Computed values

## zinc-blende AsGa, titanium at an interstitial site, charge +1, spin 3/2, about Td symmetry
r²SCAN on HSE06 geometries results
net spin on all the As atoms: 0.62 electrons
net spin on all the Ga atoms: 0.38 electrons
net spin on all the Ti atoms: 2.00 electrons